{"compound": "CuPt4", "space_group": "I4/m", "system": "+0.8% biaxial strain in the (001) plane", "method": "r2SCAN", "lowest optical phonon at the zone centre (negative if imaginary) [cm⁻¹]": 96.84}
{"compound": "InScCu2O2Te2", "space_group": "No. 99", "system": "at 5 GPa", "method": "r2SCAN", "lowest optical phonon at the zone centre (negative if imaginary) [cm⁻¹]": 48.11}
{"compound": "HgZnSeS", "space_group": "No. 9", "system": "+2.4% uniaxial strain along [010], other dimensions held", "method": "HSE06", "lowest optical phonon at the zone centre (negative if imaginary) [cm⁻¹]": 37.15}
{"compound": "Zr2Pd4ZnAl", "space_group": "No. 164", "method": "PBEsol", "lowest optical phonon at the zone centre (negative if imaginary) [cm⁻¹]": 75.56, "resistivity from phonons at 300 K (in the basal plane) [μΩ cm]": 23.94, "resistivity from phonons at 300 K (along c) [μΩ cm]": 28.36, "electron-phonon coupling constant λ": 0.449, "electrons' mean free path at 300 K [nm]": 5.019}
{"compound": "Sc6Cu4AlIn", "space_group": "No. 139", "method": "HSE06", "lowest optical phonon at the zone centre (negative if imaginary) [cm⁻¹]": 40.49}
{"compound": "tetragonal zircon BiVO4", "space_group": "No. 141", "system": "+0.75% biaxial strain in the (001) plane", "method": "r2SCAN", "lowest optical phonon at the zone centre (negative if imaginary) [cm⁻¹]": 63.79}
{"compound": "Mg2GeSn", "space_group": "I4/mmm", "method": "LDA", "lowest optical phonon at the zone centre (negative if imaginary) [cm⁻¹]": 79.05}
{"compound": "SrBi2SnO6", "space_group": "No. 146", "system": "at 4 GPa", "method": "r2SCAN", "lowest optical phonon at the zone centre (negative if imaginary) [cm⁻¹]": 80.65, "mean electronic relative permittivity": 5.212, "long-wavelength refractive index (mean over directions)": 2.283, "birefringence (extraordinary less ordinary index)": -0.087}